Calculated properties

Formula  Space group  Case  Method  Remark  Surface energy per unit area [J m⁻²]
Bi12In3WO28  P1, no. 1  (103) facet  DFT (r2SCAN)  -  0.59
Hf2OsRh  Fm-3m, no. 225  (331) facet  DFT (r2SCAN)  -  2.14
ScPtGe  Pnma, no. 62  (100) facet  DFT (r2SCAN)  -  1.51
CoPdP  P4/nmm, no. 129  (101) facet, non-spin-polarized  DFT (r2SCAN)  -  1.51
Rb3BAs2  C2/c, no. 15  (11-1) facet  DFT (r2SCAN)  -  0.20
NaGeSbO5  C2/c, no. 15  (22-1) facet  DFT (r2SCAN)  -  1.55
chalcopyrite lithium gallium selenide  -  (102) facet  r2SCAN+rVV10  -  0.60
MnPt7  Fm-3m, no. 225  (211) facet  DFT (r2SCAN)  -  1.99
ZnInGaS4  I-4, no. 82  (121) facet  DFT (r2SCAN)  may be polar  0.62
Na3W2N5  I4_1, no. 80  (121) facet  DFT (r2SCAN)  may be polar  1.10
InHf4N3  P6_3/mmc, no. 194  (10-12) facet  DFT (r2SCAN)  -  2.00
BaCeO3  Pm-3m  (310) surface  r2SCAN+rVV10  perhaps lowered by a distortion  1.01
ordered Mg0.2Zn0.8O  Cmc2_1, no. 36  (110) facet  DFT (r2SCAN)  -  1.20
TlAuBr4  C2/c, no. 15  (310) facet  r2SCAN+rVV10  may be polar  0.27
Rb4MgF6  R-3c, no. 167  (12-32) facet  r2SCAN+rVV10  -  0.46
Cu16InB15Se32  I-4, no. 82  (102) facet  DFT (r2SCAN)  -  0.35
PrPdSb  P6_3/mmc, no. 194  (10-13) facet  DFT (r2SCAN)  -  0.99
Sr16CrSi7O32  P1, no. 1  (100) facet  DFT (r2SCAN)  -  0.98
Ti3SiN2  P63/mmc  (20-21) surface  DFT-PBEsol  -  1.93
Sr3MgGe2O8  C2/c  (001) surface  DFT (r2SCAN)  may be polar  2.01
CaZn3Ga  I4mm, no. 107  (110) facet  DFT (r2SCAN)  -  1.01
Os3Ge7  Im-3m, no. 229  (111) facet  DFT (r2SCAN)  perhaps lowered by a distortion  1.21
Sc6Cu2O  P2_1/c, no. 14  (10-1) facet  DFT (r2SCAN)  -  1.59
Ag3In2  P-3m1, no. 164  (0001) facet  DFT (r2SCAN)  -  0.89